CsCl-type iron monosilicide, Ga replacing Si (GaSi), 1 in 16 by PBEsol+DMFT -> largest paramagnetic-state d-shell local moment at long times 0.068 μB, highest instantaneous on-site magnetic moment of the d electrons 1.556 μB
CoRh2Se6 in No. 12, (100) face, 9.1 Å film by PBEsol+DMFT -> largest paramagnetic-state d-shell local moment at long times 0.311 μB, highest instantaneous on-site magnetic moment of the d electrons 1.440 μB, effective mass enhancement 1.289
D03 triiron aluminide, Mn replacing Al (MnAl), 1 in 8 by PBEsol+DMFT -> largest paramagnetic-state d-shell local moment at long times 2.803 μB, highest instantaneous on-site magnetic moment of the d electrons 3.175 μB
Ga3Rh4Cr in No. 166, neutral Rh antisite on the Ga site (RhGa) (8-fold site), 32-atom cell by PBEsol+DMFT -> largest paramagnetic-state d-shell local moment at long times 3.650 μB, highest instantaneous on-site magnetic moment of the d electrons 3.848 μB
Ir9CrNb2 in No. 123, neutral Ir monovacancy (VIr) (site 3 of 4), 48-atom cell by PBEsol+DMFT -> largest paramagnetic-state d-shell local moment at long times 1.404 μB, highest instantaneous on-site magnetic moment of the d electrons 2.463 μB
FeMnSi2 in No. 123, neutral Fe antisite on the Mn site (FeMn), 32-atom cell by PBEsol+DMFT -> largest paramagnetic-state d-shell local moment at long times 0.325 μB, highest instantaneous on-site magnetic moment of the d electrons 1.778 μB
Sn2Ir in No. 225, Mn replacing Sn (MnSn), 1 in 16 by PBEsol+DMFT -> largest paramagnetic-state d-shell local moment at long times 3.824 μB, highest instantaneous on-site magnetic moment of the d electrons 3.937 μB
V2CaO5 in No. 11, Ag replacing vanadium (Ag_V), 1 in 8 by PBEsol+DMFT -> largest paramagnetic-state d-shell local moment at long times 0.984 μB, highest instantaneous on-site magnetic moment of the d electrons 1.604 μB
Cu3Au-type Ir3V, (311) face, 3.4 Å film by PBEsol+DMFT -> largest paramagnetic-state d-shell local moment at long times 0.392 μB, highest instantaneous on-site magnetic moment of the d electrons 1.911 μB, effective mass enhancement 1.131
TaFe4Au in F-43m by PBEsol+DMFT -> largest paramagnetic-state d-shell local moment at long times 1.357 μB, highest instantaneous on-site magnetic moment of the d electrons 2.164 μB
Zr4Co7Ge6 in Im-3m, Pb substituting for Ge, 1 in 12 by PBEsol+DMFT -> largest paramagnetic-state d-shell local moment at long times 0.192 μB, highest instantaneous on-site magnetic moment of the d electrons 1.443 μB
PdNb3 in No. 65, (010) face, 6.6 Å film by PBEsol+DMFT -> largest paramagnetic-state d-shell local moment at long times 0.241 μB, highest instantaneous on-site magnetic moment of the d electrons 1.817 μB, effective mass enhancement 1.158
Ga4Pd3PtCa2 in No. 115, neutral Ga antisite on the Pd site (GaPd) (4-fold site), 30-atom cell by PBEsol+DMFT -> largest paramagnetic-state d-shell local moment at long times 0.014 μB, highest instantaneous on-site magnetic moment of the d electrons 0.704 μB
Ir2FeW in No. 139, (100) face, 3.8 Å film by PBEsol+DMFT -> largest paramagnetic-state d-shell local moment at long times 2.208 μB, highest instantaneous on-site magnetic moment of the d electrons 2.577 μB
Cr4AgZnTe8 in F-43m by PBEsol+DMFT -> largest paramagnetic-state d-shell local moment at long times 3.393 μB, highest instantaneous on-site magnetic moment of the d electrons 3.599 μB
MnAu9Ag2 in P4/mmm by PBEsol+DMFT (remark: not the ground state) -> largest paramagnetic-state d-shell local moment at long times 4.010 μB, highest instantaneous on-site magnetic moment of the d electrons 4.081 μB
SnV2ZrSe8 in No. 10, Ta replacing vanadium (Ta_V) (site 1 of 2), 1 in 4 by PBEsol+DMFT -> largest paramagnetic-state d-shell local moment at long times 2.242 μB, highest instantaneous on-site magnetic moment of the d electrons 2.606 μB
Zn6Fe in No. 225, Co replacing Fe (CoFe), 1 in 4 by PBEsol+DMFT -> largest paramagnetic-state d-shell local moment at long times 0.491 μB, highest instantaneous on-site magnetic moment of the d electrons 1.733 μB
Mg2CuAs2O8 in P-1 by PBEsol+DMFT -> largest paramagnetic-state d-shell local moment at long times 0.860 μB, highest instantaneous on-site magnetic moment of the d electrons 0.940 μB
Al8Fe5 in No. 217, Be replacing Fe (BeFe) (12-fold site), 1 in 10 by PBEsol+DMFT -> largest paramagnetic-state d-shell local moment at long times 1.282 μB, highest instantaneous on-site magnetic moment of the d electrons 2.050 μB
BaTiH4 in R-3m, neutral Ba vacancy, 42-atom cell by PBEsol+DMFT (remark: doubtful: the cells may differ in a second way, such as a distortion that only some of them made, so their differences needn't come from the stated change) -> largest paramagnetic-state d-shell local moment at long times 0.078 μB, highest instantaneous on-site magnetic moment of the d electrons 1.633 μB
GaRhV6 in No. 200 by PBEsol+DMFT -> largest paramagnetic-state d-shell local moment at long times 0.259 μB, highest instantaneous on-site magnetic moment of the d electrons 1.901 μB
Pd2MnHf3 in No. 99 by PBEsol+DMFT -> largest paramagnetic-state d-shell local moment at long times 3.386 μB, highest instantaneous on-site magnetic moment of the d electrons 3.573 μB
γ-trititanium pentoxide by PBEsol+DMFT -> largest paramagnetic-state d-shell local moment at long times 0.428 μB, highest instantaneous on-site magnetic moment of the d electrons 1.334 μB